Computed values

PtNiSi₂ (space group P2₁, No. 4), under biaxial strain of +3% in the (001) plane, other dimensions fixed
functional: PBEsol
computed band gap: 0.00 eV

TiMoS3 (space group P21/m)
functional: HSE06
computed band gap: 0.00 eV